Computed values

Formula	Space group	Theory	Remark	E_f [eV per atom]
tetragonal ZnPdRhGe	#99	r²SCAN+D3(BJ)-ATM	-	-0.42
tetragonal GaCd2CuSe4	#82	OFR2	-	-0.58
tetragonal ordered Zr2As0.25P0.75	#107	PBEsol	-	-1.06
trigonal Ca2SrAs2	#164	HSE06	-	-1.31
trigonal Sn3SeS5	#156	r2SCAN	doubtful: it includes the strain energy of another functional's geometry	-0.49
Nb2SnSe6	P-3m1	r²SCAN+D3(BJ)	-	-0.74
tetragonal ZnAu2Pd2	#139	PET-OMat-S (machine-learned potential)	-	-0.31
monoclinic SnTeS4	#10	PET-MAD-S 1.6+D3(BJ) (machine-learned potential)	-	-0.31
rhombohedral AlGaS3	#155	PET-OMAD-S (machine-learned potential)	-	-0.83
Ta2AsPO10	P-4m2	PBEsol	-	-2.33
SrAl2Te2Se2	Pnc2	LDA	doubtful: it includes the strain energy of another functional's geometry	-1.01
Pb3GeS4	Amm2	MACE-MPA-0 (machine-learned potential)	-	-0.42